Calculated properties

r²SCAN+rVV10 run on trigonal Cs3Ag2PuCl9 (space group No. 164) finished: volume = 29.8 Å³/atom
DFT-r2SCAN run on orthorhombic ScPdCu (space group No. 63) finished: elastic constant (C44) = 32.8 GPa, elastic constant (C55) = 55.3 GPa, elastic constant (C66) = 36.3 GPa